Calculated properties

| formula | space group | case | method | γ_surf [J m⁻²] |
|---|---|---|---|---|
| Ba2S8Zr3(001) slab | C2/m | - | r²SCAN+rVV10 | 0.53 |
| AlCo3Mn2(10-12) slab | P-3m1 | - | DFT (r2SCAN) | 2.33 |
| Li2Mn2Si4O11 | P-1 | (010) surface | r²SCAN+U | 0.94 |
| Co2GaTa(111) slab | Fm-3m | - | DFT (r2SCAN) | 2.83 |
| Co17Y2(10-11) slab | R-3m | - | DFT (r2SCAN) | 2.03 |
| NiRh3Zn4(111) slab | P4/mmm | no spin | DFT (r2SCAN) | 2.04 |
| phoenicochroite (lead chromate oxide) | - | (11-1) surface plane, no spin | DFT (r2SCAN) | 0.32 |
| Fe4GaMn(21-32) slab | P3m1 | - | DFT (r2SCAN) | 2.09 |
| AgIn4AlSe8 | P2 | (001) surface | r²SCAN+rVV10 | 0.77 |
| O6Si2Ti(100) slab | C2/c | - | DFT (r2SCAN) | 0.76 |
| potassium metaarsenate(001) slab | P2_12_12_1 | - | DFT (r2SCAN) | 0.15 |
| L12 scandium trialuminide(100) slab | - | - | DFT (r2SCAN) | 1.44 |
| CuPSiZr(001) slab | P4/nmm | - | DFT (r2SCAN) | 1.67 |
| LaNi4O12Sb3(1-10) slab | P1 | - | r²SCAN+U+rVV10 | 1.24 |
| S2Zr5(311) slab | C2/c | - | r²SCAN+rVV10 | 1.76 |
| Ti3SnO8 | P2/m | (10-2) surface | DFT (r2SCAN) | 0.87 |
| InRe4C14O14I3 | C2/c | (20-1) surface | r²SCAN+rVV10 | 0.11 |
| MoGe2 | P6222 | (0001) surface | DFT (r2SCAN) | 1.38 |
| clinohedrite (CaZnSiO4·H2O) | - | (010) surface plane | DFT (r2SCAN) | 0.70 |
| Ga3Pt4Y2(101) slab | Cmce | - | DFT (r2SCAN) | 1.33 |
| La3Ge5 | Fdd2 | (133) surface | DFT (r2SCAN) | 0.79 |
| A15 niobium stannide(111) slab | Pm-3n | - | r²SCAN+rVV10 | 2.35 |
| BaIrAs2 | Cmcm | (010) surface | r²SCAN+rVV10 | 0.76 |
| Cr3Si-type trimolybdenum silicide(211) slab | - | - | r²SCAN+rVV10 | 3.15 |